In2Ga3N5 (space group C2), -3% uniaxial strain along [010] by GFN1-xTB (tight binding) → E(ε) − E(0) 3.184 meV per atom, longitudinal stress in uniaxial tension (+) or compression (−) -2.329 GPa